DFT results

r²SCAN gives an In atom (bonded to 5 O; to 4 O without the defect; 3.68 Å from the defect) at interstitial H (charge -1; as H on metal; nearest metals Ga at 1.8 Å, In at 1.9 Å, Ga at 2.7 Å, Zn at 3.0 Å and In at 3.1 Å) in InGaZnO4 in the amorphous state (remark: not checked against measurements; a learned potential made the glass; usually not the lowest form at this charge; without the cell's charged background, about 0.2 eV higher per unit of positive charge; with the core hole its sign may differ) an initial-state ΔBE(In 1s) vs. the In mean in the defect-free film of -0.24 eV and an initial-state In 1s core-level shift (CLS) from the same atom's binding energy in the pristine structure of -0.10 eV.